| Formula | Symmetry | Theory | Result |
|---|---|---|---|
| Rb2PdPoO6 | P-3m1 | r2SCAN shifted to the HSE06 gap | refractive index for 589 nm light polarised normal to the c axis 1.97; nc(589 nm) 2.50 |
| CsLiUF8 | I-4 | r2SCAN shifted to the HSE06 gap + SOC | refractive index for 589 nm light polarised normal to the c axis 1.60; nc(589 nm) 1.65 |
| Na4InIr3S8 | R-3m | r2SCAN shifted to the HSE06 gap | refractive index for 589 nm light polarised normal to the c axis 3.05; nc(589 nm) 2.57 |
| NaErS2 | R-3m | r2SCAN shifted to the HSE06 gap | refractive index for 589 nm light polarised normal to the c axis 2.34; nc(589 nm) 2.20 |
| LiCrGeS3 | P21/m | r2SCAN+rVV10 shifted to the HSE06 gap | 589 nm refractive index for polarization 36° off the c-axis 2.85; refractive index for 589 nm light polarised at an angle of 25° to the a-axis 3.09; index of refraction along b at a wavelength of 589 nm 3.72 |
| Ba2RuIrO6 | R-3m | r2SCAN shifted to the HSE06 gap | refractive index for 589 nm light polarised normal to the c axis 0.95; nc(589 nm) 2.06 |
| C9H12N2O5 | P21 | r2SCAN+rVV10 shifted to the HSE06 gap | nc(589 nm) 1.57; index of refraction along b at a wavelength of 589 nm 1.74; refractive index at 589 nm normal to the bc plane 1.77 |
| K3BeZr6Cl15 | C2/c | r2SCAN+rVV10 shifted to the HSE06 gap | refractive index for 589 nm light polarised at an angle of 41° to the a-axis 2.41; index of refraction along b at a wavelength of 589 nm 2.42; 589 nm refractive index for polarization 39° off the c-axis 2.43 |
| CsAuSe | Cmcm | r2SCAN+rVV10 shifted to the HSE06 gap | refractive index for 589 nm light polarised parallel to the a-axis 2.05; index of refraction along b at a wavelength of 589 nm 2.40; nc(589 nm) 2.51 |
| RbTlCdCl6 | P312 | r2SCAN+rVV10 shifted to the HSE06 gap | refractive index for 589 nm light polarised normal to the c axis 1.81; nc(589 nm) 1.79 |
| ordered BeSnAs1.5P0.5 | C2 | r2SCAN shifted to the HSE06 gap | refractive index for 589 nm light polarised at an angle of 11° to the a-axis 3.72; index of refraction along b at a wavelength of 589 nm 3.95; 589 nm refractive index for polarization 15° off the c-axis 3.98 |
| Tl2Se5 | C2/m | r2SCAN+rVV10 shifted to the HSE06 gap | n(589 nm) nearly ⊥ bc 3.37; 589 nm refractive index for polarization 7° off the c-axis 4.77; index of refraction along b at a wavelength of 589 nm 4.75 |